Simulation summary

Formula & Symmetry & System & experiment & Method & Remark & Calculated VBM–CBM gap [eV] \\
\hline
PbAt₂ & P6₃mc & - & - & mTASK & - & 2.97 \\
Cu₂SiO₄ & I4̄2d & +0.8% isotropic strain within the (001) plane & - & HSE06 & doubtful & 2.55 \\
Zr3S5Te & P3m1 & - & - & MN12-SX & - & 0.00 \\
ZnInGa₃ & Cm & - & - & OFR2 & - & 0.00 \\
Sc₂ZnAl & P4/mmm & +2% isotropic strain within the (110) plane & - & HSEsol & - & 0.00 \\
NaNiO2 & P21/c & - & - & LDA+U+SOC & - & 0.49 \\
LaAu₂AgZn₂ & P3̄m1 & - & - & HSEsol & - & 0.00 \\
ordered Mg₀.₅Hg₀.₅O & C2/c & - & - & TASK & - & 3.19 \\
ScIn2N3 & P-3m1 & -0.5% biaxial strain in the (0001) plane & - & HSE06 & - & 2.25 \\
vanadium(III) sulfide (V₂S₃) & R3̄c & - & - & PBEsol & - & 0.00 \\
Hf₆W₃Pd₂Au & Cmmm & - & - & HSE06 & - & 0.00 \\
In₂SnTe & I4̄2d & - & - & HSE06 & - & 0.25 \\
RhGa₂ & I4/mcm & - & - & HISS & doubtful & 0.00 \\
CdCo₃O₄ & P4̄m2 & - & - & HSE06 & not the ground state; doubtful & 1.16 \\
PtGeTe & P2₁3 & - & - & PBEsol0 & - & 1.18 \\
SrAg₂PbCl₆ & R3̄ & uniaxially strained by +1.5% along [11̄00], zero transverse strain & - & MN12-SX & doubtful: the k-points may have missed a band edge, or a crossing of bands & 4.60 \\
AlB₃P₃As & Pm & - & - & WC & - & 0.30 \\
Hf2PbN & P63/mmc & - & - & HSE12s & - & 0.00 \\
AgAlO2 & Pna21 & +2.4% shear strain between [001] and [010] & unstrained AgAlO2 (orthorhombic β, Pna21): band gap 2.95 eV & DD-RSH-CAM & doubtful: differences from other cells or methods may come from unequal k-meshes, smearings or other settings & 3.97 \\
ScAlN2 & R-3m & at 16 GPa & - & TASK & - & 1.40 \\
ScNb₂B₆ & P6/mmm & - & - & BEEF-vdW & - & 0.00 \\
berndtite (tin disulfide) & P3̄m1 & uniaxially strained by -3% along [11̄00], zero transverse strain & unstrained SnS2 (CdI2 type, berndtite, P-3m1): band gap 2.2 eV & DD-PBE0 & - & 2.07 \\
ZrRhPdAu & Pmmm & -1.6% uniaxial deformation along [010] & - & r2SCAN+SOC & - & 0.00 \\
In₆GaSbAs₆ & R3m & - & - & HSE06 & - & 0.24 \\
chalcopyrite zinc germanium phosphide & I4̄2d & (001) biaxial strain, ε∥ = +3.6%, ε⊥ = 0 & unstrained ZnGeP2 (chalcopyrite, I-42d): band gap 2.2 eV (298 K) & PBEsol & - & 0.85 \\
NaLiSe & P4/nmm & - & - & revPBE0 & - & 4.27 \\
LaYInGa & P4mm & - & - & HSE06 & - & 0.00 \\
Mg2CdZnSe4 & P-4m2 & -2% biaxial strain in the (110) plane & - & r2SCANh & - & 2.76 \\
ReSeTe & P3m1 & - & - & r2SCAN+rVV10 & - & 0.00 \\
ordered Rb₀.₂₅K₀.₅Na₀.₂₅Cl & P2/m & - & - & rev-vdW-DF2 & - & 4.67 \\
ordered Mg₀.₂₅Zn₀.₇₅Se₀.₅Te₀.₅ & C2 & - & - & PBEsol+D3(BJ) & - & 1.52 \\
CuAu-I Ga₀.₅Al₀.₅As & - & at 8 GPa & - & r2SCAN & - & 1.62 \\